Simulation summary

## Ti3MoW2Se12 (#189)
PBE+D3(BJ) results
mixing energy relative to TiMoSe4 and TiWSe4 in the P-6m2 structure: -0.844 meV per atom